Computed values

compound & symmetry & case & theory & lowest optical phonon at the zone centre (negative if imaginary) [cm⁻¹] \\
\hline
TaNb4C5 & P-6m2 & - & PET-OMat-S (machine-learned potential) & 51.66 \\
hexagonal WSi2 & P6222 & -4.5% biaxial strain in the (0001) plane & PBE & 150.2 \\